Calculated properties

When a neutral vacant Te site ($\mathrm{Va_{Te}}$) in MoWSe$_{3}$Te in #156 (supercell size: 24 atoms) is calculated with PBE+D3(BJ), the mean outward relaxation of the nearest neighbours around the defect is -0.076 Å and the largest displacement magnitude among host-lattice atoms is 0.100 Å. When ZrTiNb intermetallic in #187 is calculated with PBEsol, the average DOS within approximately ±0.4 eV of the Fermi level is 1.399 states/eV per atom and the excess enthalpy over a mechanical mixture of P$\bar{6}$m2 ZrTi$_{2}$ and P$\bar{6}$m2 ZrNb$_{2}$ is 28.71 meV atom⁻¹. We ran PBE on a neutral vacant Al site ($\mathrm{Va_{Al}}$) (site 2 of 2) in ordered In$_{0.6}$Al$_{0.4}$P in #8 (supercell size: 30 atoms) (remark: doubtful: the moment doesn't fit the electron count, so bands are partly filled on this k-mesh) and found that its net μ$_{spin}$ per cell is 1.296 μB and its maximum site-projected spin moment is 0.185 μB. We ran optB86b-vdW on a Pb-on-Sc substitution ($\mathrm{Pb_{Sc}}$) in Sc$_{2}$PCl$_{3}$ in #123 (1 in every 8 substituted) (remark: doubtful) and found that its average DOS within approximately ±0.4 eV of the Fermi level is 0.327 states/eV per atom. We ran PET-OMat-S (machine-learned potential) on the (100) face of iron nickel boride FeNiB$_{2}$ in #31 (d$_{slab}$ = 7.7 Å) and found that its surface energy per unit area is 2.8 J/m². We ran rev-vdW-DF2 on a sheet of BiSb5Se2Te7 in Cm (1 layer) and found that its hole effective mass m$_{h}$* harmonically averaged over directions is 0.353 m_0. We ran MACE-MPA-0+D3(BJ) (machine-learned potential) on a neutral vacant Ge site ($\mathrm{Va_{Ge}}$) (site 2 of 3) in ordered Ge$_{0.75}$Si$_{0.25}$O$_{2}$ in #3 (24-atom cell, chemical potentials of the pure elements) and found that its formation energy is 10.4 eV. We ran PBEsol on the neutral H interstitial ($\mathrm{H_{i}}$) in titanium vanadium oxide TiVO$_{4}$ in #113 (supercell size: 24 atoms) and found that its average DOS within approximately ±0.4 eV of the Fermi level is 0.377 states/eV per atom, its spin polarization near E$_{F}$ is 85.14 %, its net μ$_{spin}$ per cell is 5 μB and its maximum site-projected spin moment is 0.903 μB. When the strontium magnesium hafnium oxide SrMgHf$_{2}$O$_{6}$ in #121 is calculated with PBEsol (remark: doubtful: the cell and its end members may not have kept one structure), the excess enthalpy over a mechanical mixture of I4/mcm SrHfO$_{3}$ and I4/mcm MgHfO$_{3}$ is -23.55 meV atom⁻¹. We ran PBEsol on the (0001) face of Li$_{3}$Bi (trilithium bismuthide) in #194 (d$_{slab}$ = 8.5 Å) and found that its E$_{vac}$ − E$_{CBM}$ is 2.1 eV. We ran MACE-MPA-0 (machine-learned potential) on ZrHfGe$_{2}$O$_{8}$ in #6 and found that its formation enthalpy is -2.6 eV/atom. We ran RPBE on Zr2Ta3 in R-3m and found that its average DOS within approximately ±0.2 eV of the Fermi level is 1.629 states/eV per atom. Experimentally, ZnIn2S4 (Fd-3m) has a density of 4.74 g/cm³ (spinel, prepared at 40 kbar and 670 K, quenched) and a = 10.59 Å (spinel, prepared at 40 kbar and 670 K, quenched). We ran PBE on cubic ZnIn2S4 in Fd-3m and found that its crystallographic density D$_{x}$ is 4.557 g/cm³, its mean nearest-neighbour (NN) spacing is 2.469 Å, its cell parameter a is 10.73 Å and its mean Zn–neighbor distance (4 nearest neighbors) is 2.403 Å. When a neutral vacant Ti site ($\mathrm{Va_{Ti}}$) in titanium vanadium ruthenium carbide TiVRuC in #164 (32-atom cell, chemical potentials of the pure elements) is calculated with PET-MAD-S 1.6 (machine-learned potential), the formation energy is 5.2 eV. When Fe$_{2}$CoPt intermetallic in #71 is calculated with PBE, the total magnetic moment per atom is 1.9 μB/atom. When the (010) surface of Ge3SSeTe in Cm (4.0 Å film) is calculated with PBE, the E$_{vac}$ − E$_{CBM}$ is 4.1 eV. We ran PBEsol on the (110) surface of half-Heusler NiMnSb in F-43m (4.1 Å film) (remark: doubtful: the average over energy may be far from the value at the Fermi level itself, and can even change the other way) and found that its spin polarization near E$_{F}$ is 63.72 %. When the (001) face of HfGe$_{2}$ (hafnium digermanide) in #63 (d$_{slab}$ = 9.4 Å) is calculated with PBEsol, the mean nearest-neighbour (NN) spacing is 2.639 Å, the slab thickness between the outermost nuclei is 7.771 Å and the minimum nearest-neighbour distance is 2.528 Å. We ran MACE-MPA-0 (machine-learned potential) on Co3Ag in I4/mmm and found that its incompressibility is 166 GPa. When the (111) surface of Pt3Au in Pm-3m (9.3 Å film) is calculated with PBE, the surface energy per unit area is 1.2 J/m². We ran PBEsol on the neutral Cu interstitial ($\mathrm{Cu_{i}}$) in gallium aluminum nitride GaAl$_{2}$N$_{3}$ in #8 (supercell size: 24 atoms) and found that its largest displacement magnitude among host-lattice atoms is 0.147 Å. When a sheet of VSnS4 in P2/m (1 layer) is calculated with LDA, the average DOS within approximately ±0.2 eV of the Fermi level is 0.467 states/eV per atom, the spin polarization near E$_{F}$ is 41.41 % and the maximum site-projected spin moment is 0.656 μB. We ran PBEsol on ordered CdSe$_{0.5}$S$_{0.5}$ in #115 and found that its frequency of the highest optical mode at Γ in the computed cell is 270.7 1/cm and its excess enthalpy over a mechanical mixture of F$\bar{4}$3m CdS and F$\bar{4}$3m CdSe is 5.753 meV atom⁻¹. When the (11$\bar{2}$0) face of sodium copper antimonide NaCu$_{4}$Sb$_{2}$ in #166 (d$_{slab}$ = 8.6 Å) is calculated with PBE, the average DOS within approximately ±0.2 eV of the Fermi level is 0.421 states/eV per atom.